r2SCAN on HSE06 geometries predicts that Al on C's site next to S on C's site in C [Fd-3m] (charge 0, spin 1/2, about Cs symmetry, nucleus: C with 4 C at 1.51 to 1.55 Å, 3.92 Å from the atom with the most spin, mean of 2 alike) (remark: in a test radical the isotropic part was over 25% off the all-electron value) has an isotropic ¹³C hyperfine coupling a of 32.1 MHz and an axial ¹³C hyperfine coupling b (A∥ = a + 2b) of 1.91 MHz.

HSE06 predicts that a C–Mg defect pair (C_i–Mg_Si) in 4H-silicon carbide (4H polytype, charge +1, spin 1/2, on the quasi-cubic site of Si, about Cs symmetry, nucleus: C with 1 C at 1.52 Å and 3 Si at 1.91 to 1.95 Å, 1.52 Å from the atom with the most spin) has an isotropic ¹³C hyperfine coupling a of -3.12 MHz, an axial ¹³C hyperfine coupling b (A∥ = a + 2b) of 7.22 MHz, a net spin on the atom (in its Voronoi cell) of 0.065 electrons and a net p spin on the atom (in its PAW sphere) of 0.023 electrons.